Task: estimate the r2SCAN result for the (110) AuGa2 surface (space group Fm-3m).
Answer: work function Φ 4.4 eV